Computed values

With r2SCAN+rVV10, we obtain for the silver mercury indium telluride AgHg₂InTe₄ (#121) a phonon mean free path at 50% cumulative lattice thermal conductivity at 300 K (BTE, r2SCAN) of 12.1 nm and a four-phonon scattering fraction for heat-carrying modes at 300 K from the Boltzmann transport equation with r2SCAN of 42.7 %. Calculations on Sc₂GeP (#63) with r2SCAN meta-GGA yield a phonon mean free path at 50% cumulative lattice thermal conductivity at 300 K (BTE, r2SCAN) of 27.6 nm and a four-phonon scattering fraction for heat-carrying modes at 300 K from the Boltzmann transport equation with r2SCAN of 10.3 %. With r2SCAN meta-GGA, we obtain for the zirconium nickel antimonide Zr₃Ni₃Sb₄ (#220) a phonon mean free path at 50% cumulative lattice thermal conductivity at 300 K (BTE, r2SCAN) of 27.1 nm and a four-phonon scattering fraction for heat-carrying modes at 300 K from the Boltzmann transport equation with r2SCAN of 5.1 %. With r2SCAN meta-GGA, we obtain for In₈SbAs₇ (#216) a phonon mean free path at 50% cumulative lattice thermal conductivity at 300 K (BTE, r2SCAN) of 352.8 nm and a four-phonon scattering fraction for heat-carrying modes at 300 K from the Boltzmann transport equation with r2SCAN of 17.0 %. Calculations on the cadmium manganese telluride Cd₃MnTe₄ (#25) with r2SCAN meta-GGA yield a phonon mean free path at 50% cumulative lattice thermal conductivity at 300 K (BTE, r2SCAN) of 204.1 nm and a four-phonon scattering fraction for heat-carrying modes at 300 K from the Boltzmann transport equation with r2SCAN of 28.2 %. With r2SCAN+rVV10, we obtain for the mercury cadmium telluride Hg₂CdTe₃ (#9) a phonon mean free path at 50% cumulative lattice thermal conductivity at 300 K (BTE, r2SCAN) of 17.4 nm and a four-phonon scattering fraction for heat-carrying modes at 300 K from the Boltzmann transport equation with r2SCAN of 43.6 %. With r2SCAN+rVV10, we obtain for CuIn₂AsS₂ (#119) a phonon mean free path at 50% cumulative lattice thermal conductivity at 300 K (BTE, r2SCAN) of 106.3 nm and a four-phonon scattering fraction for heat-carrying modes at 300 K from the Boltzmann transport equation with r2SCAN of 20.7 %. Calculations on Si2Se (Cmcm) with r2SCAN+rVV10 yield a phonon mean free path at 50% cumulative lattice thermal conductivity at 300 K (BTE, r2SCAN) of 52.2 nm and a four-phonon scattering fraction for heat-carrying modes at 300 K from the Boltzmann transport equation with r2SCAN of 12.0 %. With r2SCAN meta-GGA, we obtain for the bismuth tantalum oxide BiTa₇O₁₉ (#188) a phonon mean free path at 50% cumulative lattice thermal conductivity at 300 K (BTE, r2SCAN) of 2.8 nm and a four-phonon scattering fraction for heat-carrying modes at 300 K from the Boltzmann transport equation with r2SCAN of 18.4 %. With r2SCAN meta-GGA, we obtain for alpha-manganese sulfide a phonon mean free path at 50% cumulative lattice thermal conductivity at 300 K (BTE, r2SCAN) of 50.2 nm and a four-phonon scattering fraction for heat-carrying modes at 300 K from the Boltzmann transport equation with r2SCAN of 26.8 %. Calculations on Hg₂Sn₂Sb₃As (#5) with r2SCAN+rVV10 yield a phonon mean free path at 50% cumulative lattice thermal conductivity at 300 K (BTE, r2SCAN) of 9.0 nm and a four-phonon scattering fraction for heat-carrying modes at 300 K from the Boltzmann transport equation with r2SCAN of 35.2 %. With r2SCAN meta-GGA, we obtain for the barium iron oxide Ba₃Fe₂O₆ (#139) a phonon mean free path at 50% cumulative lattice thermal conductivity at 300 K (BTE, r2SCAN) of 26.9 nm, a four-phonon scattering fraction for heat-carrying modes at 300 K from the Boltzmann transport equation with r2SCAN of 4.6 % and a relative increase in r²SCAN κ_lat at T = 300 K on removing phonon-isotope scattering of 0.2 %.